## clean 2×1-reconstructed Si(001) surface, band of the Si-H stretch of SiH bonded to C and two Cl (one mode per cell) at the reacting site after the step SiH2Cl2(g) → SiHCl2* + H* (at the two atoms of one dimer (bare Si and bare C)), slab model with a cell area of 2.4 nm²
GGA-PBEsol results
remark: the product may have lower forms
harmonic vibrational frequency: 2146 cm⁻¹

## α-cristobalite SiO2(101) with 4.9 single silanols per nm², band of the Si-O stretch of OH bonded to Hf and Si (mixed with the motion of the slab's own bonds; one mode per cell) at the reacting site after the step O-HfCl3* + N2H4 → O-HfCl2(NHNH2)* + HCl (earlier: HfCl4 binds at O-H and loses Cl as HCl), 1.6 nm² cell
rev-vdW-DF2 results
remark: such values missed their lab check in r2SCAN+rVV10; the product may have lower forms
harmonic vibrational frequency: 812 cm⁻¹